VGa (Cmmm) | r2SCAN-L | energy of formation -0.20 eV/atom
Li2Tl2STe3 (C2), +0.5% biaxial strain in the (001) plane | evGW@r2SCAN | calculated smallest direct gap 1.653 eV
yttrium niobium silicide (YNbSi) (P4/nmm) | r²SCAN | lattice constant a 4.013 Å | lattice constant c 7.754 Å | density 5.581 g/cm³ | mean distance to the nearest neighbour 2.811 Å
intermetallic Y4Hf3ZrPb4 (C2/m) | PET-OMat-S (machine-learned potential) | volume 26.6 Å³/atom
intermetallic WRuIrRh (Pmmm) | PBEsol | lowest optical phonon at the zone centre (negative if imaginary) 90.42 cm⁻¹ | electron-phonon coupling constant λ 0.293 | electrons' mean free path at 300 K 12.38 nm
intermetallic V2MoAu (P4/mmm) | r²SCAN | density 11.04 g/cm³ | mean distance to the nearest neighbour 2.646 Å | lattice constant a 3.143 Å | lattice constant c 6.011 Å | mean distance from the V site to its 14 nearest neighbours 2.862 Å
strontium titanium fluoride (SrTiF5) (C2/c), P = 6 GPa | optPBE-vdW | volume 12.9 Å³/atom
Sc4As3Se (Cmmm) | PBEsol | volume 19.8 Å³/atom
Hf2SnS3Se3 (P3m1) | r2SCAN+D3(BJ) | volume 23.9 Å³/atom
SrAgSCl (P4/nmm) | r²SCAN | volume 23.1 Å³/atom
Xe (xenon) (P6_3/mmc), P = 3 GPa | HSE06+D3 | calculated band gap 7.61 eV; vs experiment: Xe (solid, Fm-3m) at ambient pressure: band gap = 9.33 eV
Al2PAs (P-4m2), P = 1 GPa | GFN1-xTB (tight binding) | volume 21.2 Å³/atom
intermetallic Cu5InAl4 (P4/mmm) | LDA | density of states within about 0.2 eV of the Fermi level 0.277 states/eV per atom
Ag2WS4 (silver tungsten sulfide) (I-42m) | r²SCAN (remark: doubtful: it includes the strain energy of another functional's geometry) | energy of formation -0.38 eV/atom
zinc-blende SiGe (F-43m), +2.4% biaxial strain in the (111) plane | HSE06 | volume 22.2 Å³/atom
KRbRuS2Cl4 (I-4m2) | r²SCAN | calculated band gap 0.84 eV